formula, space group, system, method, theoretical bandgap energy [eV]
CaMgIn, P4/nmm, -, HISS, 0.00
Li2CdGeSe3Te, Cm, -, GW (G₀W₀@r2SCAN), 2.40
InSnGaTe3, Fmm2, -, HSE06, 0.00
Hf2VSnS8, P2/m, -, vdW-DF-C09, 0.00
TiTa2NiAl8, Fmmm, -, PBEsol, 0.00
YCuSi(11-20) surface, P-6m2, 12.2 Å film, r2SCAN+SOC, 0.00
IrRh2Co4, C2/m, -, HSE06, 0.00
IrCoGe2(110) surface, P4/mmm, 4.1 Å film, PBEsol, 0.00